Compound, Symmetry, Case, Theory, Remark, Calculated bandgap energy [eV]
CsYMnBr6, P312, "(11-20) surface, 14.0 Å film", HSE06, -, 4.73
Mg2TaN3, -, "(100) film, about 10 Å thick ({11-20} on the underlying hexagonal axes), with Cd for the outermost Mg", HISS, -, 3.20
Pt3Sn2SeS9, Cm, "sheet, 2 layers", rev-vdW-DF2, -, 0.97
AlP3, -, "(10-11) film, about 10 Å thick", r2SCAN, -, 0.87
mercury technetium fluoride (HgTcF6), "C2/m, no. 12", -, HSE06+D3(BJ), "doubtful: the cells may be in different spin or electronic states, so their differences needn't come from the stated change", 0.00
Ca4GeS5, -, "slab model of the (100) surface, ≈9-Å-thick layer with the outermost Ca substituted by Zn, indices in the ordered crystal's lattice basis", HSEsol, -, 2.87
TiCoNiZn intermetallic, "I-4m2, no. 119", "(100) slab, 7.7 Å thick film", r2SCAN+rVV10, -, 0.00
Au2Sn intermetallic, "I4/mmm, no. 139", -, PBEsol, -, 0.00
Fe3CoNi6 intermetallic, "P21/m, no. 11", "(010) slab, 8.0 Å thick film", PBEsol, -, 0.00
Zr3Ti3Ta2N2, Fmmm, -, HSEsol, -, 0.00
RhS2Te, "R-3m, no. 166", -, HSE06, -, 0.00
potassium silver zirconium sulfide (KAg3ZrS4), "P-43m, no. 215", -, HSE06, -, 2.41